Simulation summary

Formula & Space group & Case & Functional & Remark & Result \\
\hline
Rb3VO8C & Cm, no. 8 & holes & r2SCAN with spin–orbit coupling & The holes are so heavy that they may hop rather than move in bands, which the calculation assumes & thermoelectric power (TEP) at 900 K with doping of 1e+18 per cubic centimetre 800 μV/K; thermoelectric power (TEP) at 900 K with doping of 1e+19 per cubic centimetre 601 μV/K; thermoelectric power (TEP) at 900 K with doping of 1e+20 per cubic centimetre 402 μV/K; thermoelectric power (TEP) at 900 K with doping of 1e+21 per cubic centimetre 198 μV/K \\
CoHfP & Pnma, no. 62 & holes & r2SCAN with spin–orbit coupling & The undoped crystal's own electrons and holes change the coefficient by 10 μV/K or more up to 10²¹ per cm³ at 300 K, up to 10²¹ at 600 K and up to 10²¹ at 900 K, and the second set's often at heavier doping and lower temperature too. Those values, of which some even have their sign reversed, hang on the overlap, and on giving electrons and holes the same relaxation time. r2SCAN can close a real gap. HSE06 gives these bands no gap & thermoelectric power (TEP) at 900 K with doping of 1e+18 per cubic centimetre -39 μV/K; thermoelectric power (TEP) at 900 K with doping of 1e+19 per cubic centimetre -38 μV/K; thermoelectric power (TEP) at 900 K with doping of 1e+20 per cubic centimetre -34 μV/K; thermoelectric power (TEP) at 900 K with doping of 1e+21 per cubic centimetre 16 μV/K \\
β-BiB3O6 & P21/c & holes & r2SCAN with spin–orbit coupling & - & thermoelectric power (TEP) at 900 K with doping of 1e+18 per cubic centimetre 717 μV/K; thermoelectric power (TEP) at 900 K with doping of 1e+19 per cubic centimetre 518 μV/K; thermoelectric power (TEP) at 900 K with doping of 1e+20 per cubic centimetre 321 μV/K; thermoelectric power (TEP) at 900 K with doping of 1e+21 per cubic centimetre 129 μV/K \\
La6Al2GeS14 & P3 & electrons & r2SCAN with spin–orbit coupling & - & thermoelectric power (TEP) at 900 K with doping of 1e+18 per cubic centimetre -736 μV/K; thermoelectric power (TEP) at 900 K with doping of 1e+19 per cubic centimetre -537 μV/K; thermoelectric power (TEP) at 900 K with doping of 1e+20 per cubic centimetre -338 μV/K; thermoelectric power (TEP) at 900 K with doping of 1e+21 per cubic centimetre -132 μV/K \\
SnGeO4 & I41md, no. 109 & electrons as charge carriers & r2SCAN with spin–orbit coupling & - & thermoelectric power (TEP) at 900 K with doping of 1e+18 per cubic centimetre -453 μV/K; thermoelectric power (TEP) at 900 K with doping of 1e+19 per cubic centimetre -259 μV/K; thermoelectric power (TEP) at 900 K with doping of 1e+20 per cubic centimetre -99 μV/K \\
SnO5S & C2/c, no. 15 & holes & r2SCAN with spin–orbit coupling & The holes are so heavy that they may hop rather than move in bands, which the calculation assumes & thermoelectric power (TEP) at 900 K with doping of 1e+18 per cubic centimetre 832 μV/K; thermoelectric power (TEP) at 900 K with doping of 1e+19 per cubic centimetre 634 μV/K; thermoelectric power (TEP) at 900 K with doping of 1e+20 per cubic centimetre 435 μV/K; thermoelectric power (TEP) at 900 K with doping of 1e+21 per cubic centimetre 233 μV/K \\
WLu6O12 & R-3, no. 148 & electrons as charge carriers & r2SCAN with spin–orbit coupling & The electrons are so heavy that they may hop rather than move in bands, which the calculation assumes & thermoelectric power (TEP) at 900 K with doping of 1e+18 per cubic centimetre -789 μV/K; thermoelectric power (TEP) at 900 K with doping of 1e+19 per cubic centimetre -590 μV/K; thermoelectric power (TEP) at 900 K with doping of 1e+20 per cubic centimetre -391 μV/K; thermoelectric power (TEP) at 900 K with doping of 1e+21 per cubic centimetre -188 μV/K \\
Al4BaO7 & C2/c, no. 15 & electrons as charge carriers & HSE06 with spin–orbit coupling & - & thermoelectric power (TEP) at 900 K with doping of 1e+18 per cubic centimetre -528 μV/K; thermoelectric power (TEP) at 900 K with doping of 1e+19 per cubic centimetre -331 μV/K; thermoelectric power (TEP) at 900 K with doping of 1e+20 per cubic centimetre -150 μV/K \\